compound	symmetry	system	theory	remark	²⁹Si isotropic hf coupling (Axx + Ayy + Azz)/3 [MHz]	²⁹Si anisotropic hyperfine parameter b (with A∥ = a + 2b) [MHz]
4H-SiC	P63mc	Al on Si's site next to F on C's site, 4H polytype, charge +1, spin 1/2, on the hexagonal site of Si and the quasi-cubic site of C, about Cs symmetry, nucleus: Si with 3 C at 1.83 to 1.85 Å, with the most spin, mean of 2 alike	DD-PBE0 on HSE06 geometries	this charge is never the stable one; the isotropic part lacks core polarization	-102	-32.4
beta-Si3N4	P63/m	Tc on Si's site, charge -2, spin 1/2, about C1 symmetry, nucleus: Si with 4 N at 1.64 to 1.77 Å, 3.03 Å from the atom with the most spin	r²SCAN on HSE06 geometries	the isotropic part lacks core polarization	-16.5	-1.19
diamond cubic Si	-	defect pair of substitutional Se and substitutional Au, charge 0, spin 1/2, about Cs symmetry, nucleus: Si with 3 Si at 2.32 to 2.33 Å and 1 Au at 2.35 Å, 2.35 Å from the atom with the most spin	DFT-HSE06	sensitive to the k-mesh; the isotropic part lacks core polarization	23.0	0.65
HfSiO4	I41/amd	F on O's site next to P on Si's site, charge -1, spin 1/2, about C1 symmetry, nucleus: Si with 4 O at 1.66 to 1.74 Å and 1 P at 2.45 Å, 2.45 Å from the atom with the most spin	DD-PBE0 on HSE06 geometries	this charge is never the stable one; the isotropic part lacks core polarization	-34.6	-4.23
monoclinic HfO2	P21/c	Nb on Hf's site next to Si on Hf's site, charge 0, spin 1/2, about C1 symmetry, nucleus: Si with 4 O at 1.64 to 1.72 Å, part of the defect, 3.81 Å from the atom with the most spin	r²SCAN on HSE06 geometries	the isotropic part lacks core polarization	-2.10	-0.32